Calculated properties

trigonal PbSrSO$_{6}$ in P312, trigonal
functional: DFT-PBEsol
elastic tensor component C$_{33}$: 109.8 GPa
elastic tensor component C$_{44}$: 36.84 GPa
Poisson's ratio (Hill): 0.316
longitudinal wave velocity of the polycrystalline aggregate: 5.129 km/s
shear sound speed (polycrystalline): 2.660 km/s
elastic-constant Debye temperature T$_{D}$: 373.4 K

tetragonal ZnCaSi in I4$_{1}$md, tetragonal
functional: HISS
elastic tensor component C$_{33}$: 170.4 GPa
elastic tensor component C$_{44}$: 37.41 GPa
Poisson's ratio (Hill): 0.242
longitudinal wave velocity of the polycrystalline aggregate: 5.655 km/s
shear sound speed (polycrystalline): 3.300 km/s
elastic-constant Debye temperature T$_{D}$: 392.2 K

tetragonal CuHfGeSi in P4/nmm, tetragonal
functional: DFT-PBEsol
elastic tensor component C$_{33}$: 202.5 GPa
elastic tensor component C$_{44}$: 108.3 GPa
Poisson's ratio (Hill): 0.240
longitudinal wave velocity of the polycrystalline aggregate: 5.254 km/s
shear sound speed (polycrystalline): 3.074 km/s
elastic-constant Debye temperature T$_{D}$: 408.5 K

tetragonal V$_{2}$LaSi$_{2}$C in P4/mmm, tetragonal
functional: hybrid DFT (HSE06)
elastic tensor component C$_{33}$: 278.1 GPa
elastic tensor component C$_{44}$: 120.9 GPa
Poisson's ratio (Hill): 0.199
longitudinal wave velocity of the polycrystalline aggregate: 7.606 km/s
shear sound speed (polycrystalline): 4.660 km/s
elastic-constant Debye temperature T$_{D}$: 618.5 K

rhombohedral Ga$_{4}$Cu$_{2}$Sc in R-3m, rhombohedral
functional: DFT-PBEsol
elastic tensor component C$_{33}$: 143.3 GPa
elastic tensor component C$_{44}$: 35.39 GPa
Poisson's ratio (Hill): 0.312
longitudinal wave velocity of the polycrystalline aggregate: 4.777 km/s
shear sound speed (polycrystalline): 2.497 km/s
elastic-constant Debye temperature T$_{D}$: 333.7 K

trigonal PbGe$_{2}$Si$_{5}$ in P3m1, trigonal
functional: hybrid DFT (HSE06)
elastic tensor component C$_{33}$: 159.4 GPa
elastic tensor component C$_{44}$: 38.16 GPa
Poisson's ratio (Hill): 0.260
longitudinal wave velocity of the polycrystalline aggregate: 5.444 km/s
shear sound speed (polycrystalline): 3.099 km/s
elastic-constant Debye temperature T$_{D}$: 361.9 K

Ni6SnSb in P-6m2
functional: vdW-DF2
elastic tensor component C$_{33}$: 189.6 GPa
elastic tensor component C$_{44}$: 31.73 GPa
Poisson's ratio (Hill): 0.351
longitudinal wave velocity of the polycrystalline aggregate: 4.461 km/s
shear sound speed (polycrystalline): 2.136 km/s
elastic-constant Debye temperature T$_{D}$: 295.2 K

rhombohedral RuNb$_{4}$ in R-3m, rhombohedral
functional: HISS
elastic tensor component C$_{33}$: 254.1 GPa
elastic tensor component C$_{44}$: 103.2 GPa
highest Γ-point phonon frequency of the simulation cell: 263.9 cm⁻¹
Poisson's ratio (Hill): 0.351
longitudinal wave velocity of the polycrystalline aggregate: 5.861 km/s
shear sound speed (polycrystalline): 2.810 km/s

hexagonal Sn$_{3}$Ni$_{2}$ in P6$_{3}$/mmc, hexagonal
functional: DFT-PBEsol
elastic tensor component C$_{33}$: 181.5 GPa
elastic tensor component C$_{44}$: 62.37 GPa
Poisson's ratio (Hill): 0.300
longitudinal wave velocity of the polycrystalline aggregate: 4.530 km/s
shear sound speed (polycrystalline): 2.421 km/s
elastic-constant Debye temperature T$_{D}$: 304.8 K

tetragonal Pb$_{2}$La$_{4}$Ca$_{2}$ON in I4/mmm, tetragonal
functional: DFT-PBEsol
elastic tensor component C$_{33}$: 105.5 GPa
elastic tensor component C$_{44}$: 47.02 GPa
Poisson's ratio (Hill): 0.251
longitudinal wave velocity of the polycrystalline aggregate: 4.113 km/s
shear sound speed (polycrystalline): 2.371 km/s
elastic-constant Debye temperature T$_{D}$: 269.0 K

Cd6SeS5 in P-62m
functional: DFT (LDA)
elastic tensor component C$_{33}$: 166.7 GPa
elastic tensor component C$_{44}$: 11.60 GPa
Poisson's ratio (Hill): 0.406
longitudinal wave velocity of the polycrystalline aggregate: 4.331 km/s
shear sound speed (polycrystalline): 1.725 km/s
elastic-constant Debye temperature T$_{D}$: 215.2 K

hexagonal PtLaSb in P6$_{3}$mc, hexagonal
functional: DFT-PBEsol
elastic tensor component C$_{33}$: 94.04 GPa
elastic tensor component C$_{44}$: 45.09 GPa
Poisson's ratio (Hill): 0.325
longitudinal wave velocity of the polycrystalline aggregate: 3.757 km/s
shear sound speed (polycrystalline): 1.914 km/s
elastic-constant Debye temperature T$_{D}$: 219.9 K